Simulation summary

- diamond cubic elemental silicon, N_Si-N_Si complex, charge 0, D3d symmetry, local vibrational mode: the highest of 2, shared by the defect's N and N, 2-fold degenerate: r2SCAN meta-GGA share of the mode's kinetic energy (on a Si 1.83 Å from the defect's N, the 5th highest in share of 6 such) 0.03, share of the mode's kinetic energy (on a Si 1.83 Å from the defect's N, the 6th highest in share of 6 such) 0.03
- beta-trisilicon tetranitride, B_Si-Hf_Si complex, charge -1, C1 but nearly Cs symmetry, local vibrational mode: the 2nd highest of 3, in a phonon gap: r2SCAN meta-GGA share of the mode's kinetic energy (on an N 1.78 Å from the defect's B) 0.04, angle of the motion from the c axis (for the defect's B) 81 degrees
- baddeleyite-type hafnium(IV) oxide, Nᵢ center, charge -1, at a 3-fold site of O, C1 symmetry, local vibrational mode: the only one, mainly a stretch of O-N: r2SCAN meta-GGA (remark: the structure may be metastable in r2SCAN) share of the mode's kinetic energy (on the defect's N) 0.52, share of the mode's kinetic energy (on an O 1.50 Å from the defect's N) 0.46
- 4H-carborundum, Al_Si-Cᵢ complex, 4H polytype, charge +1, Cs symmetry, local vibrational mode: the only one, mainly a stretch of C-C: r2SCAN meta-GGA share of the mode's kinetic energy (on the defect's C) 0.50, share of the mode's kinetic energy (on a C 1.25 Å from the defect's C) 0.49, angle of the motion from the c axis (for the defect's C) 38 degrees